Computed values

r2SCAN+D4 run on InGaAsBi [R3m, No. 160], (11-20) facet, 11.0 Å film finished: EA = 4.01 eV
DFT (PBE) run on InGaTeSe [P2/m] finished: density of states within about 0.4 eV of the Fermi energy = 0.391 states/eV per atom